Computed values

At the PBEsol+DMFT level, Pt₅Fe in C2/m shows a largest long-lived d-shell local moment in the paramagnetic state of 2.843 Bohr magnetons and a max. instantaneous d moment of 2.991 Bohr magnetons. According to PBEsol+DMFT, Pd₆MnNb in P4/mmm has a largest long-lived d-shell local moment in the paramagnetic state of 4.141 Bohr magnetons and a max. instantaneous d moment of 4.210 Bohr magnetons. According to PBEsol+DMFT, Ga₆Fe₆Mn in Immm has a largest long-lived d-shell local moment in the paramagnetic state of 3.543 Bohr magnetons and a max. instantaneous d moment of 3.681 Bohr magnetons. At the PBEsol+DMFT level, MgIrRuFeC in Pmmm (remark: not the ground state) shows a largest long-lived d-shell local moment in the paramagnetic state of 1.928 Bohr magnetons and a max. instantaneous d moment of 2.347 Bohr magnetons. At the PBEsol+DMFT level, Ir₂PdTa₃ in P4/mmm shows a largest long-lived d-shell local moment in the paramagnetic state of 0.010 Bohr magnetons, a max. instantaneous d moment of 0.812 Bohr magnetons and an effective mass enhancement of 1.004. At the PBEsol+DMFT level, W₃CrTa₄N₄ in I4mm shows a largest long-lived d-shell local moment in the paramagnetic state of 0.099 Bohr magnetons, a max. instantaneous d moment of 1.841 Bohr magnetons and an effective mass enhancement of 1.056. At the PBEsol+DMFT level, HgCoC4N4Se4 in I-4 shows a largest long-lived d-shell local moment in the paramagnetic state of 2.785 Bohr magnetons and a max. instantaneous d moment of 2.837 Bohr magnetons. At the PBEsol+DMFT level, Ni₂TaB₄ in Immm (at a pressure of 3 GPa) shows a largest long-lived d-shell local moment in the paramagnetic state of 0.067 Bohr magnetons, a max. instantaneous d moment of 1.057 Bohr magnetons and an effective mass enhancement of 1.175. At the PBEsol+DMFT level, lead manganese tungstate in P2₁/c (remark: not the ground state) shows a largest long-lived d-shell local moment in the paramagnetic state of 4.783 Bohr magnetons and a max. instantaneous d moment of 4.805 Bohr magnetons. According to PBEsol+DMFT, Zn₂Ni₉Fe in P4/mmm has a largest long-lived d-shell local moment in the paramagnetic state of 2.374 Bohr magnetons and a max. instantaneous d moment of 2.652 Bohr magnetons. According to PBEsol+DMFT, LaNiO2 in P4/mmm has a largest long-lived d-shell local moment in the paramagnetic state of 0.740 Bohr magnetons, a max. instantaneous d moment of 1.082 Bohr magnetons and an effective mass enhancement of 9.232. According to PBEsol+DMFT, InAlRh₂O₈ in P1̄ has a largest long-lived d-shell local moment in the paramagnetic state of 0.421 Bohr magnetons, a max. instantaneous d moment of 1.521 Bohr magnetons and an effective mass enhancement of 1.246. At the PBEsol+DMFT level, D03 GaMn₃ (biaxial ε∥ = +1%, (111) plane) shows a largest long-lived d-shell local moment in the paramagnetic state of 2.321 Bohr magnetons and a max. instantaneous d moment of 2.831 Bohr magnetons. According to PBEsol+DMFT, Ga₃NiLa in I4mm (+1.5% axial strain in the [001] direction) has a largest long-lived d-shell local moment in the paramagnetic state of 0.056 Bohr magnetons, a max. instantaneous d moment of 0.984 Bohr magnetons and an effective mass enhancement of 1.096. At the PBEsol+DMFT level, ZnOsMnMo in F4̄3m shows a largest long-lived d-shell local moment in the paramagnetic state of 1.609 Bohr magnetons, a max. instantaneous d moment of 2.524 Bohr magnetons and an effective mass enhancement of 2.457. At the PBEsol+DMFT level, SnRhSrBa in R3m shows a largest long-lived d-shell local moment in the paramagnetic state of 0.089 Bohr magnetons, a max. instantaneous d moment of 1.050 Bohr magnetons and an effective mass enhancement of 1.056. According to PBEsol+DMFT, InNi₆Mn in P4/mmm (constrained to the MnPd₆In lattice) has a largest long-lived d-shell local moment in the paramagnetic state of 3.843 Bohr magnetons and a max. instantaneous d moment of 3.945 Bohr magnetons. According to PBEsol+DMFT, IrCo₃Na₄Te₈ in R3̄m has a largest long-lived d-shell local moment in the paramagnetic state of 0.102 Bohr magnetons, a max. instantaneous d moment of 1.323 Bohr magnetons and an effective mass enhancement of 1.112. At the PBEsol+DMFT level, FeCaSb₂ in P4/nmm (at a pressure of 3 GPa) shows a largest long-lived d-shell local moment in the paramagnetic state of 0.815 Bohr magnetons, a max. instantaneous d moment of 1.923 Bohr magnetons and an effective mass enhancement of 1.707. At the PBEsol+DMFT level, VHfSe₃Te in Pm shows a largest long-lived d-shell local moment in the paramagnetic state of 1.448 Bohr magnetons, a max. instantaneous d moment of 2.166 Bohr magnetons and an effective mass enhancement of 2.356. According to PBEsol+DMFT, TcBa₂S₄ in I4/mmm has a largest long-lived d-shell local moment in the paramagnetic state of 0.873 Bohr magnetons, a max. instantaneous d moment of 1.960 Bohr magnetons and an effective mass enhancement of 1.680. According to PBEsol+DMFT, AlMnRuZr in F4̄3m has a largest long-lived d-shell local moment in the paramagnetic state of 2.250 Bohr magnetons and a max. instantaneous d moment of 2.751 Bohr magnetons. According to PBEsol+DMFT, Co₅Ti in F4̄3m (biaxial ε∥ = +0.75%, (001) plane) has a largest long-lived d-shell local moment in the paramagnetic state of 1.309 Bohr magnetons, a max. instantaneous d moment of 1.754 Bohr magnetons and an effective mass enhancement of 2.447. According to PBEsol+DMFT, NiZn₂O₃ in P3̄m1 has a largest long-lived d-shell local moment in the paramagnetic state of 1.884 Bohr magnetons and a max. instantaneous d moment of 1.913 Bohr magnetons. According to PBEsol+DMFT, V5RhIn2 in P-4m2 has a largest long-lived d-shell local moment in the paramagnetic state of 0.366 Bohr magnetons, a max. instantaneous d moment of 2.001 Bohr magnetons and an effective mass enhancement of 1.386. According to PBEsol+DMFT, Pt₃Ru in P4/nmm (at a pressure of 2.5 GPa) has a largest long-lived d-shell local moment in the paramagnetic state of 0.129 Bohr magnetons, a max. instantaneous d moment of 1.600 Bohr magnetons and an effective mass enhancement of 1.044. According to PBEsol+DMFT, Ti₃SbO₂ in P3̄m1 (at a pressure of 9 GPa) has a largest long-lived d-shell local moment in the paramagnetic state of 0.276 Bohr magnetons, a max. instantaneous d moment of 1.615 Bohr magnetons and an effective mass enhancement of 1.337. At the PBEsol+DMFT level, Ti₂Si₂O₇ in C2/m (constrained to the Sc₂Si₂O₇ lattice) shows a largest long-lived d-shell local moment in the paramagnetic state of 0.971 Bohr magnetons and a max. instantaneous d moment of 1.297 Bohr magnetons. According to PBEsol+DMFT, CoPtGeSi in P4mm has a largest long-lived d-shell local moment in the paramagnetic state of 0.338 Bohr magnetons, a max. instantaneous d moment of 1.375 Bohr magnetons and an effective mass enhancement of 1.458. At the PBEsol+DMFT level, In₃AuTi₄ in P4/mmm shows a largest long-lived d-shell local moment in the paramagnetic state of 0.432 Bohr magnetons, a max. instantaneous d moment of 1.723 Bohr magnetons and an effective mass enhancement of 1.468. At the PBEsol+DMFT level, WTi2Se6 in P-6m2 shows a largest long-lived d-shell local moment in the paramagnetic state of 0.074 Bohr magnetons, a max. instantaneous d moment of 1.482 Bohr magnetons and an effective mass enhancement of 1.081. According to PBEsol+DMFT, SrCuO6I in P-31m has a largest long-lived d-shell local moment in the paramagnetic state of 0.141 Bohr magnetons, a max. instantaneous d moment of 0.894 Bohr magnetons and an effective mass enhancement of 1.072.